DFT results

amorphous InGaZnO4 with 6.9 OH per 100 Å² of surface, reaction O-H* + RuCp2 → O-Ru(C5H5)* + CpH (RuCp2 = bis(cyclopentadienyl)ruthenium), 1.16 nm² cell; r²SCAN+rVV10 (remark: this method missed its lab check on barriers; one patch of a glass that a learned potential made; the slab has a lower form); activation barrier (from the adsorbed state) 1.94 eV; transition-state energy (relative to the separated reactants) 0.92 eV
w-CoO(0001) with a bridging OH density of 5.7 × 10¹⁴ cm⁻² (Co native oxide model), reaction C6H11* + H2O → C6H12O + H* at a full inhibitor layer of 3-hexyne (bound by hexyne + H* → C6H11*; 2.8 per nm²), 1.40 nm² cell; HSE06-D3(BJ)//r²SCAN+rVV10 (remark: r2SCAN+rVV10 missed its lab check on layers' densities and losses; a higher saddle may lie on the way; a lower path may exist; includes a rearrangement of the surface); activation barrier (from the adsorbed state) 2.28 eV
bare Pt(111), reaction HfCp(NMe2)3 → Hf(C5H5)(NMe2)2* + NMe2* (HfCp(NMe2)3 = (cyclopentadienyl)tris(dimethylamido)hafnium), 1.07 nm² cell; RPBE//r²SCAN+rVV10 (remark: r2SCAN+rVV10 missed its lab check on barriers; crowded by its periodic images; its electronic state is in doubt; other bonds change too; the saddle covers only part of the step; the saddle may be that of another motion); activation barrier (from the adsorbed state) 0.25 eV; transition-state energy (relative to the separated reactants) 1.15 eV
amorphous HfO2 with 6.7 OH per 100 Å² of surface, reaction C8H11O3Si* + H* → C8H12O3Si at a full inhibitor layer of trimethoxy(phenyl)silane (bound by SiPh(OMe)3 + H* → SiC8H11O2* + CH4O; 2.5 per nm²), 1.19 nm² cell; HSE06-D3(BJ)//r²SCAN+rVV10 (remark: r2SCAN+rVV10 missed its lab check on layers' densities and losses; an unconfirmed saddle; one patch of a glass that a learned potential made); activation barrier 1.13 eV
amorphous MoO3 with 4.1 × 10¹⁴ OH/cm² (model of Mo native oxide), reaction C6H11O* + H2 → C6H12O + H* at a full inhibitor layer of 3-hexyne (bound by hexyne + H* → C6H11*; 2.7 per nm²), 1.46 nm² cell; HSE06-D3(BJ)//r²SCAN+rVV10 (remark: r2SCAN+rVV10 missed its lab check on layers' densities and losses; one patch of a glass that a learned potential made); activation barrier (from the adsorbed state) 2.50 eV; transition-state energy (relative to the separated reactants) 2.38 eV; reaction energy (from the separated reactants to the adsorbed products) 0.93 eV; reaction energy (from the separated reactants to the separated products) 1.54 eV; desorption energy of the gaseous product 0.61 eV
disordered RuO2 layer on Ru(0001), with 3.8 OH per nm² (a model of ruthenium's native oxide), reaction O-H* + RuCp2 → O-Ru(C5H5)* + CpH (RuCp2 = bis(cyclopentadienyl)ruthenium), 1.57 nm² cell; r²SCAN+rVV10 (remark: this method missed its lab check on barriers; one patch of a glass that a learned potential made); activation barrier (from the adsorbed state) 1.62 eV; transition-state energy (relative to the separated reactants) 0.51 eV
clean TiN(100), reaction Ru(cymene)(chd) → Ru(cymene)* + chd* (Ru(cymene)(chd) = (1,3-cyclohexadiene)(p-cymene)ruthenium) at a full inhibitor layer of aniline (bound by aniline → C6H6N* + ½ H2; 4.5 per nm²), less one molecule per cell,, 1.78 nm² cell; rev-vdW-DF2//r²SCAN+rVV10 (remark: not checked against measurements; a structure isn't fully relaxed; from a constrained structure, not a true saddle; its electronic state is in doubt; the inhibitors move aside, over an unknown barrier); activation barrier (from the adsorbed state) 5.78 eV
alpha-cristobalite SiO2(101) with a surface Cl concentration of 4.9 atoms nm⁻², reaction Cl* + MoOCl4 → MoOCl5* (bound by one of its O in the place of that Cl), 1.63 nm² cell; optB88-vdW//r²SCAN+rVV10 (remark: r2SCAN+rVV10 missed its lab check on barriers); activation barrier (from the adsorbed state) 1.35 eV; transition-state energy (relative to the separated reactants) 0.75 eV
Ru(0001) surface covered by a quarter monolayer of oxygen on hcp sites in a (2×2) pattern, reaction C3H9Si* → CH3* + C2H6Si* at a full inhibitor layer of (dimethylamino)trimethylsilane (bound by SiMe3(NMe2) → SiC3H9* + C2H6N*; 1.1 per nm²), 1.76 nm² cell; RPBE//r²SCAN+rVV10 (remark: r2SCAN+rVV10 missed its lab check on layers' densities and losses); activation barrier 1.38 eV
(0001) surface of β-Si3N4 bearing 6.0 Si-H bonds and 6.0 NH groups per square nanometer, reaction Si-H* + MoF6 → Si-F* + MoHF5, 1.50 nm² cell; r²SCAN+rVV10 (remark: this method missed its lab check on barriers; includes a rearrangement of the surface; the adsorbed molecule has a nearly broken bond); activation barrier (from the adsorbed state) 2.19 eV
bare Cu(100), reaction MoCl5 → MoCl4* + Cl* at a full inhibitor layer of butanethiol (bound by BuSH → C4H9S* + ½ H2; 5.9 per nm²), 1.01 nm² cell; optB88-vdW//r²SCAN+rVV10 (remark: not checked against measurements; an unconfirmed saddle; the adsorbed precursor is ionized, so this holds only at about one per cell); activation barrier (from the adsorbed state) 2.04 eV
hydroxylated monoclinic ZrO2(-111), with 4.5 bridging OH per nm², carrying the product of O-H* + Mo(NtBu)2(NMe2)2 → O-Mo(NtBu)2(NMe2)* + HNMe2, reaction Mo(NtBu)2(NMe2)* + H2 → MoH(NtBu)(NHtBu)(NMe2)*, 1.33 nm² cell; HSE06-D3(BJ)//r²SCAN+rVV10 (remark: not checked against measurements); activation barrier (from the adsorbed state) 1.70 eV; transition-state energy (relative to the separated reactants) 1.58 eV; reaction energy (from the separated reactants to the adsorbed products) 0.11 eV